Crystal; Space group; Case; Theory; Remark; Result
AlN in the amorphous state; -; reaction Al-N + H2 → Al-H + H-N of one molecule with one Al-N bond, one typical site with d(Al–N) = 1.9 Å, CN(attacked Al) = 4 N, CN(leaving N) = 4 Al, ∠Al–N–Al = 112°, 116° and 121° to this bond; PBE0-D3(BJ) on r2SCAN+rVV10 geometries; "the same calculation in r2SCAN+rVV10 missed its lab check on reaction energies; a learned potential made the glass; other bonds change too; the search is unsure in glasses with a metal; the attacked bond doesn't fully break"; reaction energy (from the free gas and the empty glass, negative if favourable) 0.45 eV
C diffusion in bulk fcc Ag; -; -; r2SCAN meta-GGA; this method missed its lab check; activation energy including any defect formation 0.85 eV
gas-phase reaction Sn(CH2Ph)Cl3 → SnCl3 + CH2Ph; -; -; a collision-limit estimate on ωB97M-V//PBE0-D3(BJ); not checked against measurements; "log10 of an upper bound on the high-pressure rate constant in s⁻¹ (200 °C) -6.3; log10 of an upper bound on the high-pressure rate constant in s⁻¹ (300 °C) -1.7; log10 of an upper bound on the high-pressure rate constant in s⁻¹ (400 °C) 1.5"
monoclinic zirconia; P2_1/c; La-on-Zr substitution (LaZr), charge +2, spin 3/2, about C1 symmetry, nucleus: Zr with 7 O at 2.03 to 2.33 Å, 5.72 Å from the atom with the most spin; DD-PBE0 on HSE06 geometries; a lower, rearranged state exists; "quadrupole coupling eQVzz/h of ⁹¹Zr 25.6 MHz; net spin on the atom (in its Voronoi cell) 0.006 electrons"
Pd ad-cluster of 2 atoms on Co(0001); -; most stable horizontal arrangement; RPBE; -; "shortest Pd-Pd distance within the cluster 2.77 Å; shortest distance to a surface Co atom 2.49 Å; net Bader charge on the cluster -0.44 e; net Hirshfeld spin moment on the cluster 0.6 μB; adhesion energy against the free cluster frozen in this shape (positive if bound) 5.01 eV"
amorphous InGaZnO4 (cooled at 270 K/ps); -; "O atom (neighbours Zn at 1.93 Å (which has 4 O), Zn at 2.02 Å (4 O), Zn at 2.02 Å (4 O), Zn at 2.18 Å (5 O); 2.42 Å from the defect) with the most spin in its sphere at interstitial H (charge 0; as H on metal; nearest metals Zn at 1.7 Å, Zn at 1.7 Å, Zn at 2.6 Å, Zn at 2.7 Å and Zn at 3.0 Å)"; r2SCAN meta-GGA; "a learned potential made the glass; this form is never the stable one in HSE06"; "isotropic ¹⁷O hyperfine coupling -62.0 MHz; principal ¹⁷O hyperfine value (smallest in size) -23.0 MHz; principal ¹⁷O hyperfine value (middle in size) -23.0 MHz; principal ¹⁷O hyperfine value (largest in size) -141 MHz"
Cl⁻ formation from gaseous CrCl4 by electron-induced ion-pair dissociation, leaving CrCl3⁺; -; -; r2SCAN-D4//ωB97X-D3(BJ); not checked against measurements; thermochemical threshold energy at 0 K 9.15 eV
polar orthorhombic (Pca21) ZrO2 with Er on 6.25% of the cation sites and compensating vacancies on 1.56% of the O sites; -; stress-free, one quasi-random Zr30Er2O63 cell, single domain, axis 1 the long one and 3 along the polarization as counted from fluorite; DFT (PBEsol); not checked against measurements; "elastic constant C44 76 GPa; elastic constant C55 73 GPa; elastic constant C66 106 GPa"
gaseous ZrCl(OH); -; name: chloro(hydroxo)zirconium; ωB97M-V without VV10//ωB97X-D3(BJ); "not checked against measurements; a ground state's spin is unsure"; mean static electronic polarizability 13.7 Å³
La2O3 in the amorphous state; -; reaction La-O + HF → La-F + H-O of one molecule with one La-O bond, one typical site with d(La–O) = 2.39 Å, CN(attacked La) = 6 O, CN(leaving O) = 4 La, ∠La–O–La = 91°, 99° and 159° to this bond; r2SCAN+rVV10; "this method missed its lab check on reaction energies; a learned potential made the glass; other bonds change too; the search is unsure in glasses with a metal; the molecule falls apart with no barrier; the attacked bond doesn't fully break"; reaction energy (from the free gas and the empty glass, negative if favourable) -1.55 eV
the reaction OH* → H* + O* on Co/Si-terminated CoSi(100); -; -; r2SCAN+rVV10//rev-vdW-DF2; "the same calculation in rev-vdW-DF2 missed its lab check; the energy of spin polarization is rev-vdW-DF2's; the slab's lower magnetic state isn't used"; activation barrier from the adsorbed reactant 1.23 eV
zinc-blende gallium arsenide; F-43m; P hopping between interstitial positions, path: the lowest for long-range travel, charge +1; r2SCAN meta-GGA; "a rival form or path lies close; this method missed its lab check"; "migration barrier at a hydrostatic volume change of -1.5% 0.661 eV; migration barrier at a hydrostatic volume change of +1.5% 0.667 eV; migration barrier at -2% biaxial strain in the (001) plane in the most favourable orientation 0.868 eV; migration barrier at -1% strain under uniaxial stress along [110] in the most favourable orientation 0.702 eV; migration barrier at +1% strain under uniaxial stress along [110] in the most favourable orientation 0.665 eV"
Ga2O3 in the amorphous state; -; "O atom (of a hydroxyl; neighbours Ga at 1.96 Å (which has 5 O), Ga at 2.12 Å (4 O); H at 0.967 Å; 0.97 Å from the defect) at interstitial H (charge -1; as a hydroxyl; nearest metals Ga at 2.4 Å, Ga at 2.7 Å, Ga at 3.6 Å, Ga at 3.7 Å and Ga at 3.7 Å)"; LAK ΔSCF on r2SCAN geometries; "a learned potential made the glass; metals trap two of the electrons, and in HSE06 such forms are almost never as stable as charge +1; without the cell's charged background, about 0.2 eV higher per unit of positive charge"; core-level O 1s binding-energy shift (relative to its element's mean in the defect-free film) 0.18 eV
OH-terminated amorphous SiO2 (4.1 OH nm⁻²); -; "reaction O-H* + MoO2Cl2 → O-MoO2Cl* + HCl at a full inhibitor layer of 2,2,6,6-tetramethyl-3,5-heptanedione (enol) (bound by Hthd + OH* → C11H19O2* + H2O; 1.4 per nm²), less one molecule per cell,, 1.45 nm² supercell"; HSE06-D3(BJ)//r2SCAN+rVV10; "not checked against measurements; one patch of a glass that a learned potential made; the slab has a lower form"; "transition-state energy (relative to the separated reactants) -0.39 eV; activation barrier (from the adsorbed state) 0.61 eV; reaction energy (from the separated reactants to the adsorbed products) -0.85 eV; reaction energy (from the separated reactants to the separated products) -0.39 eV"
the reaction CH2CHC* + O* → CHCHC* + OH* on Ir(111); -; -; rev-vdW-DF2; this method missed its lab check; activation barrier from the separately adsorbed reactants 1.38 eV
reaction Al(N(CH3)2)3* + Co(tmeda)Cl2* → Al(N(CH3)2)3Cl* + Co(tmeda)Cl* on Al/Co-terminated CoAl(110); -; tmeda: tetramethylethylenediamine; harmonic transition-state theory on optB88-vdW//rev-vdW-DF2; "the same calculation in rev-vdW-DF2 missed its lab check on barriers; close to its periodic image, so may depend on the cell's size; the barrier may be far too high, as the path may not begin at the reactant's lowest pose; no saddle, as the path falls straight to the products"; "log10 of the forward rate constant in s⁻¹ (200 °C, per site at unit coverages) 1.0; log10 of the forward rate constant in s⁻¹ (300 °C, per site at unit coverages) 2.7; log10 of the forward rate constant in s⁻¹ (400 °C, per site at unit coverages) 3.9; log10 of the backward rate constant in s⁻¹ (300 °C, per site at unit coverages) 2.1"
c-silicon; -; Ge–Fe defect pair (Ge(Si)–Fe(i)), charge +1, spin 3/2, about Cs symmetry, nucleus: Si with 4 Si at 2.36 to 2.43 Å and 1 Fe at 2.68 Å, 2.68 Å from the atom with the most spin; DD-PBE0 on HSE06 geometries; -; net spin on the atom (in its Voronoi cell) 0.025 electrons
oxygen interstitial (O_i) in amorphous Ga-Zn oxide with Ga:Zn = 1:2; -; peroxide-type site, coordination in charge state 0: O_a (Ga 1.89 Å, Zn 1.98 Å), O_b (Zn 1.96 Å, Zn 1.98 Å); r2SCAN meta-GGA; "a learned potential made the glass; not checked against measurements, and a related check on crystals missed; a single hole may be bound too weakly; one site in one model"; effective correlation energy U 0.11 eV
bare TiN(100) slab; -; aniline adsorbed, 1.16 nm² supercell; transition-state theory on r2SCAN+rVV10; not checked against measurements; "Arrhenius activation energy of molecular desorption (250 °C) 1.24 eV; log10 of the prefactor of molecular desorption in s⁻¹ (250 °C) 17.6; log10 of the rate constant of molecular desorption in s⁻¹ (150 °C) 2.8; log10 of the rate constant of molecular desorption in s⁻¹ (250 °C) 5.7; log10 of the rate constant of molecular desorption in s⁻¹ (350 °C) 7.6; log10 of the rate constant of molecular desorption in s⁻¹ (450 °C) 8.9"
a 6-atom Ru cluster on monolayer WS2; -; lowest form found, unreacted with the surface; rev-vdW-DF2; "the same calculation in r2SCAN+rVV10 missed its lab check; rests on an intact structure that is metastable against reacting with the surface; its magnetic state differs between methods"; energy to split into adsorbed clusters of 4 and 2 atoms 3.08 eV
amorphous Ga-Zn-O with Ga:Zn = 2:1; -; "O atom (bonded to 2 Ga and 1 Zn; 2.74 Å from the defect) at an O vacancy holding one H (charge +1; as H on metal; the missing O was bonded to 2 Ga and 1 Zn; nearest metals Ga at 1.8 Å, Zn at 2.0 Å, Ga at 2.5 Å, Zn at 3.1 Å and Ga at 3.3 Å)"; r2SCAN meta-GGA; "not checked against measurements; a learned potential made the glass; without the cell's charged background, about 0.2 eV higher per unit of positive charge; with the core hole its sign may differ"; "initial-state O 1s binding-energy shift (relative to its element's mean in the defect-free film) -0.23 eV; initial-state O 1s binding-energy shift (relative to the same atom without the defect) 0.00 eV"
adsorbate-free W(110); -; F atom (bonded to Hf) of intact adsorbed HfF4, areal coverage of 0.88 per square nanometer; r2SCAN ΔSCF on r2SCAN+rVV10 geometries; its lab check passed, but had no case like this; core-level F 1s binding energy (from the Fermi level, calibrated to one measured line) 684.54 eV
isolated Co atom on a suspended pristine 1H-TaS2 monolayer; -; at its final position after adsorption; rev-vdW-DF2; the same calculation in r2SCAN+rVV10 missed its lab check; distance from the sheet's mid-plane 1.66 Å
surface decomposition of SiHI3* to SiHI2* + I* on the Si termination of TiSi2(111) in the C54 phase; -; -; r2SCAN+rVV10//rev-vdW-DF2; not checked against measurements; reaction energy (each species adsorbed separately) -1.07 eV
initially clean (010) facet of α-phase MoO3 with HF adsorbed to a surface density of 5.4 × 10¹⁴ molecules/cm²; -; removal of one surface atom as H2O(g), 1.29 nm² surface cell; RPBE//r2SCAN+rVV10; "not checked against measurements; a rebuilt layer, which a real surface needn't reach; an upper bound; the slab may be too thin"; removal energy (at the easiest site found, with any ligands taken from the surface) 0.60 eV
trigonal diniobium nitride; P-31m; Ni hopping between interstitial positions; PBEsol on r2SCAN geometries; not checked against measurements; "migration barrier (within the (001) plane) 1.52 eV; migration barrier (in all three dimensions) 2.61 eV; solution energy at the highest saddle (against bulk Ni) 4.63 eV"
cubic zirconium dodecaboride; Fm-3m; r2SCAN lattice parameters and atomic positions; r2SCAN + SOC; -; product ρλ of resistivity and mean free path (constant mean free path) 13.1 ×10⁻¹⁶ Ω m²
hexagonal tantalum nitride; P-6m2; isolated [2-1-10] nanowire with a diameter of 0.43 nm, made, 4 atoms per unit cell, composition Ta2N2, T = 300 K, transport along the wire axis; PBEsol on rescaled r2SCAN geometries; not checked against measurements; "ballistic conductance (Fermi level shifted by -0.2 eV) 1.82 G₀; ballistic conductance (Fermi level shifted by -0.1 eV) 1.97 G₀; ballistic conductance (Fermi level shifted by +0.1 eV) 2.09 G₀; ballistic conductance (Fermi level shifted by +0.2 eV) 2.65 G₀"
amorphous-phase PtSi; -; melt-and-quench structure, atoms held fixed; PBEsol + Kubo-Greenwood; "the same calculation in r2SCAN missed its lab check on glasses; a learned potential made the glass"; residual resistivity 205 μΩ cm
hydroxylated monoclinic HfO2(-111), with 2.3 terminal OH and 2.3 bridging OH per nm²; -; "band of the Hf-Cl stretch of Cl bonded to Hf (mixed with the skeletal bend at Hf bonded to seven O; 2 modes per cell) at the reacting site after the step O-HfCl3* + H2O → O-HfCl2(OH)* + HCl (earlier: HfCl4 binds at O-H and loses Cl as HCl), 1.3 nm² cell"; r2SCAN+rVV10; "not checked against measurements; the product may have lower forms; less sure, as it couples to atoms that were held"; infrared intensity (per cell, field normal to the surface) 35 km/mol
single Cu interstitial in bond-switching amorphous SiO2 of ordinary density; -; q = 0, average of the lowest-energy sites of the cells; r2SCAN meta-GGA; "not checked against measurements; the glass is a bond-switching model"; "solution energy (against bulk Cu) 3.57 eV; solution energy (against a free Cu atom) -0.33 eV"
NH2⁺ + IrCl2 + 2e⁻ fragmentation channel of gas-phase IrCl2(NH2) under electron impact; -; -; r2SCAN-D4//ωB97X-D3(BJ); not checked against measurements; thermochemical threshold energy at 0 K 13.76 eV